| Crystal | Case | Functional | Remark | Result |
|---|---|---|---|---|
| amorphous HfO2 surface with an OH density of 6.7 nm⁻² | reaction HfCl4 → HfCl3* + Cl* at a full inhibitor layer of 1,3-dimethylimidazol-2-ylidene (bound by IMe + H* → C5H9N2*; 0.8 per nm²), cell footprint 1.19 nm², gas pressure set to 10 Pa | transition-state theory on rev-vdW-DF2//r²SCAN+rVV10 | not checked against measurements; from a constrained structure, not a true saddle; no saddle was found; one patch of a glass that a learned potential made; with estimated vibrations | log10 of forward reaction events per site per second at 250 °C, disregarding the reverse reaction 4.1 |
| amorphous SiO2 surface with an OH density of 4.1 nm⁻² | reaction O-[C10H23Si]* + Ru(EtCp)2 → O-Ru(EtCp)* + [C10H23Si]EtCp (Ru(EtCp)2 = bis(ethylcyclopentadienyl)ruthenium) at a full inhibitor layer of (dimethylamino)dimethyl(octyl)silane (bound by SiMe2(nOct)(NMe2) + H* → SiC10H23* + C2H7N; 2.8 per nm²), less one molecule per cell,, cell footprint 1.45 nm², gas pressure set to 10 Pa | transition-state theory on optB88-vdW//r²SCAN+rVV10 | not checked against measurements; from a constrained structure, not a true saddle; one patch of a glass that a learned potential made; the final products' energy is unknown; the reference layer relaxed to a lower form; the slab has a lower form; with estimated vibrations | log10 of the site-normalised net rate (s⁻¹) at 150 °C, parallel reactions not considered -55.9; log10 of the site-normalised net rate (s⁻¹) at 250 °C, parallel reactions not considered -45.8; log10 of the site-normalised net rate (s⁻¹) at 350 °C, parallel reactions not considered -39.0 |